Computed values

We ran ωB97M-V/SMD//B3LYP-D4 on H3PO4-induced splitting of TaO(OH)2-OTaO(OH)2 (Ta2O5 model cluster) at its Ta–O bond under aqueous conditions (microsolvated by 4 extra waters, 1 mol/L etchant, metal binds the entering ligand first) (remark: this method missed its lab check; includes the metal's uptake of water; the metal may hold too few waters; forms with a further bridge, which can be much lower, were left out) and found that its third-intermediate electronic energy relative to separated reactants, before bond cleavage with a new non-water group on the metal centre is -187.2 kJ mol⁻¹, its electronic energy of TS4 (Ta–O bond cleavage) relative to the separated reactants is -143.0 kJ mol⁻¹ and its electronic energy of the product complex relative to the isolated reactants is -168.5 kJ mol⁻¹.

We ran optB88-vdW on rev-vdW-DF2 geometries on an ordered monolayer of the carboxylic acid C19H38O2 (R-COOH → RCOO* + H*, R = octadecyl, H* on a surface anion) on bare tetragonal SrTiO3(001), SrO-ended (remark: not checked against measurements; a small difference, which magnifies errors) and found that its reaction energy per additional molecule as coverage goes from 3.30 to 4.95 nm⁻² (negative if favourable) is -3.7 eV.

When interstitial Sn (Sn_i) diffusion in zirconium boride (ZrB2) (P6/mmm, hexagonal) is calculated with r2SCAN meta-GGA (remark: not checked against measurements; a lower path may be missing), the migration energy in the (001) plane is 3.66 eV, the upper bound on the 3D migration barrier is 6.55 eV and the direct interstitial hopping barrier (no intermediate substitutional configuration) is 2.22 eV.

We ran HSE06 on r2SCAN geometries on an In atom (bonded to 5 O; 2.48 Å from the defect) at an O vacancy (charge +2; the missing O was bonded to 3 In and 1 Zn; nearest metals In at 2.3 Å, In at 2.5 Å, In at 2.6 Å, In at 2.8 Å and Zn at 2.9 Å) in a-In-Zn-O (cation ratio In:Zn = 2:1) (remark: such values missed their lab check, which had only other elements; a learned potential made the glass; includes a lasting rearrangement of the glass) and found that its C_Q(¹¹⁵In) is -198 MHz.